First-principles data

compound & system & method & remark & In 1s binding energy shift without final-state effects, relative to the In average in the defect-free film [eV] & initial-state indium 1s core-electron binding energy minus that of the same atom without the defect [eV] \\
\hline
amorphous ternary oxide containing indium and zinc in a mole ratio of 1 to 2 & In atom (bonded to 4 O and 1 H; to 5 O without the defect; 2.11 Å from the defect) at interstitial H (charge -1; as H on metal; nearest metals Zn at 1.8 Å, In at 2.0 Å, In at 2.1 Å, Zn at 2.9 Å and Zn at 2.9 Å) & r2SCAN meta-GGA & not checked against measurements; a learned potential made the glass; usually not the lowest form at this charge; includes a lasting rearrangement of the glass; without the cell's charged background, about 0.2 eV higher per unit of positive charge; with the core hole its sign may differ & 0.23 & 0.06 \\
non-crystalline In–Ga–Zn oxide with [In]:[Ga]:[Zn] = 2:1:2 & In atom (with a share of the trapped electrons; neighbours O at 2.09, 2.16 and 2.19 Å; nearest metal Zn at 2.71 Å; 2.82 Å from the defect) at an O vacancy holding one H (charge -1; as H on metal; the missing O was bonded to 1 Ga and 3 Zn; nearest metals Zn at 1.7 Å, Ga at 2.1 Å, Zn at 2.5 Å, Zn at 2.8 Å and In at 2.8 Å) & r2SCAN meta-GGA & not checked against measurements; a learned potential made the glass; it may ionize in a larger cell; metals trap two of the electrons, and in HSE06 such forms are almost never as stable as charge +1; without the cell's charged background, about 0.2 eV higher per unit of positive charge; with the core hole its sign may differ & 0.52 & 0.42 \\
amorphous In-Ga-Zn oxide (In:Ga:Zn = 3:2:1) & In atom (bonded to 6 O; 2.89 Å from the defect) at interstitial H (charge +1; as a hydroxyl; nearest metals Ga at 2.4 Å, Zn at 2.4 Å, Zn at 2.6 Å, In at 2.6 Å and In at 2.7 Å) & r2SCAN meta-GGA & not checked against measurements; a learned potential made the glass; without the cell's charged background, about 0.2 eV higher per unit of positive charge; with the core hole its sign may differ & 0.26 & 0.04 \\
amorphous ternary oxide containing indium and gallium in a mole ratio of 1 to 2 & In atom (bonded to 6 O; to 5 O without the defect; 3.70 Å from the defect) at an O vacancy holding one H (charge -1; as H on metal; the missing O was bonded to 3 Ga; nearest metals Ga at 1.6 Å, Ga at 2.1 Å, Ga at 2.9 Å, In at 3.1 Å and In at 3.4 Å) & r2SCAN meta-GGA & not checked against measurements; a learned potential made the glass; metals trap two of the electrons, and in HSE06 such forms are almost never as stable as charge +1; includes a lasting rearrangement of the glass; without the cell's charged background, about 0.2 eV higher per unit of positive charge; with the core hole its sign may differ & 0.09 & -0.31 \\
non-crystalline In–Ga–Zn oxide with [In]:[Ga]:[Zn] = 1:2:1 & In atom (bonded to 6 O; 2.70 Å from the defect) at interstitial H (charge +1; as a hydroxyl; nearest metals Ga at 2.3 Å, Ga at 2.6 Å, In at 2.7 Å, Ga at 2.8 Å and In at 3.0 Å) & r2SCAN meta-GGA & not checked against measurements; a learned potential made the glass; without the cell's charged background, about 0.2 eV higher per unit of positive charge; with the core hole its sign may differ & 0.01 & 0.32 \\
amorphous In-Ga-Zn oxide (In:Ga:Zn = 4:1:1) & In atom (bonded to 6 O; 3.75 Å from the defect) at an O vacancy (charge +2; the missing O was bonded to 2 In and 1 Ga; nearest metals Ga at 2.2 Å, In at 2.3 Å, In at 2.4 Å, Zn at 3.0 Å and In at 3.0 Å) & r2SCAN meta-GGA & not checked against measurements; a learned potential made the glass; includes a lasting rearrangement of the glass; without the cell's charged background, about 0.2 eV higher per unit of positive charge; with the core hole its sign may differ & -0.16 & 0.01 \\
amorphous In-Ga oxide (In:Ga = 1:5) & In atom (bonded to 5 O; 3.72 Å from the defect) at an O vacancy holding one H (charge +1; as H on metal; the missing O was bonded to 3 Ga; nearest metals Ga at 2.0 Å, Ga at 2.1 Å, Ga at 2.2 Å, In at 3.5 Å and In at 3.7 Å) & r2SCAN meta-GGA & not checked against measurements; a learned potential made the glass; without the cell's charged background, about 0.2 eV higher per unit of positive charge; with the core hole its sign may differ & 0.17 & 0.01 \\
amorphous In-Ga-Zn oxide (In:Ga:Zn = 3:1:1) & In atom (with a share of the trapped electrons; neighbours O at 2.08, 2.14 and 2.17 Å; nearest metal In at 2.93 Å; 5.39 Å from the defect) at interstitial H (charge -1; as a hydroxyl; nearest metals Ga at 2.5 Å, In at 2.6 Å, In at 2.6 Å, Ga at 2.6 Å and In at 3.1 Å) & r2SCAN meta-GGA & not checked against measurements; a learned potential made the glass; metals trap two of the electrons, and in HSE06 such forms are almost never as stable as charge +1; without the cell's charged background, about 0.2 eV higher per unit of positive charge; with the core hole its sign may differ & 0.54 & 0.46 \\